DFT results

DFT-PBEsol gives the lithium iron arsenide(100) surface (space group #129) (7.5 Å film) (remark: doubtful) a mean NN distance of 2.404 angstrom, a slab thickness between the outermost nuclei of 5.767 angstrom and a shortest interatomic distance of 2.254 angstrom.
DFT-PBEsol predicts that the (100) surface of In2GaP3 (space group I-4m2) (6.1 Å film) has a mean NN distance of 2.449 angstrom, a slab thickness between the outermost nuclei of 4.615 angstrom and a shortest interatomic distance of 2.357 angstrom.
DFT (LDA) gives the AgTi(110) surface (space group #129) (6.0 Å film) a mean NN distance of 2.734 angstrom, a slab thickness between the outermost nuclei of 4.024 angstrom and a shortest interatomic distance of 2.687 angstrom.
DFT-PBEsol gives the (101) surface of SrCo2Ge2 (space group I4/mmm) (11.2 Å film) a mean NN distance of 2.402 angstrom, a slab thickness between the outermost nuclei of 10.34 angstrom and a shortest interatomic distance of 2.176 angstrom.
DFT-PBEsol gives the alpha-quartz silicon(IV) oxide(0001) surface (12.7 Å film) a mean NN distance of 1.602 angstrom, a slab thickness between the outermost nuclei of 11.83 angstrom and a shortest interatomic distance of 1.525 angstrom.
DFT-PBEsol predicts that the Sn3PbO8(010) surface (space group #65) (3.4 Å film) has a mean NN distance of 2.038 angstrom, a slab thickness between the outermost nuclei of 2.590 angstrom and a shortest interatomic distance of 1.976 angstrom.
DFT-PBEsol predicts that the 2H-aluminium nitride(11-20) surface (9.3 Å film) has a mean NN distance of 1.850 angstrom, a slab thickness between the outermost nuclei of 7.803 angstrom and a shortest interatomic distance of 1.797 angstrom.
DFT-PBE predicts that the ordered In0.5Ga0.5As0.5Sb0.5(100) surface (space group #25) (10.9 Å film) has a mean NN distance of 2.629 angstrom, a slab thickness between the outermost nuclei of 9.740 angstrom and a shortest interatomic distance of 2.469 angstrom.
DFT-PBE predicts that the Al2SrSi2(11-20) surface (space group #164) (4.2 Å film) has a mean NN distance of 2.604 angstrom, a slab thickness between the outermost nuclei of 2.381 angstrom and a shortest interatomic distance of 2.462 angstrom.
DFT-PBEsol gives the (100) surface of RhO2 (space group P42/mnm) (11.2 Å film) a mean NN distance of 1.938 angstrom, a slab thickness between the outermost nuclei of 10.79 angstrom and a shortest interatomic distance of 1.923 angstrom.
DFT (r2SCAN) predicts that the beta-mercury(II) sulfide(110) surface (16.6 Å film) has a mean NN distance of 2.503 angstrom, a slab thickness between the outermost nuclei of 15.00 angstrom and a shortest interatomic distance of 2.495 angstrom.
DFT-PBE predicts that the Fe2SbAsS2(010) surface (space group #7) (5.8 Å film) (remark: doubtful) has a mean NN distance of 2.255 angstrom, a slab thickness between the outermost nuclei of 4.736 angstrom and a shortest interatomic distance of 2.137 angstrom.
DFT-PBEsol gives the (10-10) surface of K2Sb2HfS6 (space group P-3) (17.6 Å film) a mean NN distance of 2.608 angstrom, a slab thickness between the outermost nuclei of 15.84 angstrom and a shortest interatomic distance of 2.409 angstrom.
DFT-PBEsol predicts that the NiPt2(0001) surface (space group #164) (19.4 Å film) has a mean NN distance of 2.576 angstrom, a slab thickness between the outermost nuclei of 17.03 angstrom and a shortest interatomic distance of 2.572 angstrom.
DFT-PBEsol gives the InAlYN3(11-20) surface (space group #156) (6.5 Å film) a mean NN distance of 2.039 angstrom, a slab thickness between the outermost nuclei of 5.276 angstrom and a shortest interatomic distance of 1.857 angstrom.
DFT (LDA) gives the CoHgPd2O4(100) surface (space group #12) (5.9 Å film) a mean NN distance of 1.892 angstrom, a slab thickness between the outermost nuclei of 5.591 angstrom and a shortest interatomic distance of 1.820 angstrom.
DFT-PBE predicts that the Si2CGe(11-20) surface (space group #160) (3.4 Å film) has a mean NN distance of 1.938 angstrom, a slab thickness between the outermost nuclei of 2.942 angstrom and a shortest interatomic distance of 1.777 angstrom.
DFT-PBEsol gives a film with its surfaces parallel to the (11-20) planes of nickel monoselenide (about 10 Å thick, with Te for the outermost Se) a mean NN distance of 2.347 angstrom, a vertical height h between the lowest and highest atoms of 8.867 angstrom and a nearest-neighbour separation between a substitutional atom and the host film of 2.476 angstrom.
DFT-PBEsol gives the CoFeB2(010) surface (space group #26) (7.8 Å film) a mean NN distance of 1.912 angstrom, a slab thickness between the outermost nuclei of 6.774 angstrom and a shortest interatomic distance of 1.700 angstrom.
DFT-PBEsol predicts that the Hf4CN(100) surface (space group #65) (11.3 Å film) has a mean NN distance of 2.214 angstrom, a slab thickness between the outermost nuclei of 10.24 angstrom and a shortest interatomic distance of 2.161 angstrom.
DFT-PBE predicts that the (110) surface of SrAg2 (space group Imma) (8.2 Å film) has a mean NN distance of 2.960 angstrom, a slab thickness between the outermost nuclei of 7.437 angstrom and a shortest interatomic distance of 2.791 angstrom.
DFT-PBE gives the ordered In0.2Ga0.8Sb(11-20) surface (space group #160) (6.7 Å film) a mean NN distance of 2.705 angstrom, a slab thickness between the outermost nuclei of 5.301 angstrom and a shortest interatomic distance of 2.669 angstrom.
DFT-PBEsol gives the ordered Sc0.75In0.25N(010) surface (space group #12) (8.0 Å film) a mean NN distance of 2.137 angstrom, a slab thickness between the outermost nuclei of 6.384 angstrom and a shortest interatomic distance of 2.038 angstrom.
DFT (r2SCAN) gives the dinickel boride(100) surface (space group #140) (9.8 Å film) a mean NN distance of 2.029 angstrom, a slab thickness between the outermost nuclei of 8.859 angstrom and a shortest interatomic distance of 1.942 angstrom.
DFT-PBE predicts that the nickel monoaluminide(11-20) surface (space group #166) (8.2 Å film) has a mean NN distance of 2.455 angstrom, a slab thickness between the outermost nuclei of 6.938 angstrom and a shortest interatomic distance of 2.367 angstrom.
DFT-PBEsol gives the ordered Cd0.5Hg0.5S(11-20) surface (space group #160) (8.3 Å film) a mean NN distance of 2.472 angstrom, a slab thickness between the outermost nuclei of 6.684 angstrom and a shortest interatomic distance of 2.454 angstrom.
DFT-PBEsol predicts that the CsCl-type InRh(110) surface (space group #221) (11.3 Å film) has a mean NN distance of 2.716 angstrom, a slab thickness between the outermost nuclei of 9.373 angstrom and a shortest interatomic distance of 2.651 angstrom.
DFT (r2SCAN) predicts that the titanium monoaluminide(100) surface (space group #129) (7.0 Å film) has a mean NN distance of 2.720 angstrom, a slab thickness between the outermost nuclei of 5.572 angstrom and a shortest interatomic distance of 2.621 angstrom.
DFT-PBE predicts that a sheet of BiSbI2Br4 has a mean NN distance of 2.906 angstrom, a vertical height h between the lowest and highest atoms of 3.772 angstrom, a lattice constant a of 7.510 angstrom, a lattice parameter b of 12.78 angstrom, a mean I–neighbor distance (2 nearest neighbors) of 3.072 angstrom and a mean Br–neighbor distance (2 nearest neighbors) of 2.888 angstrom.
DFT-PBEsol gives the (001) surface of GeSiO4 (space group P-421m) (16.7 Å film) a mean NN distance of 1.804 angstrom, a slab thickness between the outermost nuclei of 15.59 angstrom and a shortest interatomic distance of 1.753 angstrom.
DFT-PBEsol predicts that the CoFeSi4(11-20) surface (space group #166) (5.7 Å film) (remark: doubtful) has a mean NN distance of 2.270 angstrom, a slab thickness between the outermost nuclei of 3.903 angstrom and a shortest interatomic distance of 2.241 angstrom.
DFT-PBEsol gives the (010) surface of Mg2Zn2STe3 (space group Cm) (10.6 Å film) a mean NN distance of 2.488 angstrom, a slab thickness between the outermost nuclei of 9.332 angstrom and a shortest interatomic distance of 2.301 angstrom.